DFT results

| Crystal | Space group | Case | Method | Remark | Result |
|---|---|---|---|---|---|
| YbPdPb | P6̄2m, No. 189 | Y replacing Yb, 1 in every 9 substituted | DFT (r2SCAN) | - | lattice constant a 7.850 Å; lattice constant c 3.825 Å; mean distance from the doped site to its 11 nearest neighbours 3.202 Å; change in volume per atom -0.064 % |
| TaNi₉Sb₂ | P4/mmm, No. 123 | - | DFT (r2SCAN) | - | density of states within about 0.4 eV of the Fermi level 0.637 states/eV per atom |
| Ta2Co | I4/mcm | Ni substituting for Co, 1 in 8 | DFT (r2SCAN) | - | density of states within about 0.4 eV of the Fermi level 0.859 states/eV per atom |
| InVCGe | R3m, No. 160 | ultrathin sheet, layer count 1 | rev-vdW-DF2 | doubtful | work function 4.1 eV |
| Li₃SmBi₂ (101̄0) | P3̄m1, No. 164 | d_slab = 4.1 Å | LDA+U | - | work function 3.4 eV |
| Fe₄RhNi₃ | Pmma, No. 51 | neutral missing Ni atom (site 2 of 3), 32-atom host supercell, chemical potentials taken from the elemental phases | DFT (r2SCAN) | - | formation energy 1.7 eV |
| SrAuZn₃ | I4mm, No. 107 | neutral missing Au atom, 25 atoms per supercell | DFT (r2SCAN) | - | density of states within about 0.4 eV of the Fermi level 0.468 states/eV per atom |
| MoPt3Cu2 | P4/mmm | - | EAM (force field) | - | lowest optical phonon at the zone centre (negative if imaginary) 55.65 cm⁻¹ |
| Mg3Zn5S5Te3 | P3m1 | - | HISS | - | calculated widest gap near the Fermi level 1.699 eV; calculated gap between filled and empty levels 1.699 eV |
| Pb₃SnS₄ | Pm, No. 6 | neutral Sn self-interstitial, 32-atom host supercell, chemical potentials taken from the elemental phases | rVV10 | doubtful | formation energy 2.4 eV |
| BeZnS2 | Pmn21 | (010) surface, 14.5 Å film | SCAN | - | calculated smallest direct gap 3.405 eV |
| Ba4Zn2In | R-3m | - | PET-OMAD-S (machine-learned potential) | without LO-TO splitting | highest zone-center phonon frequency 99 cm⁻¹ |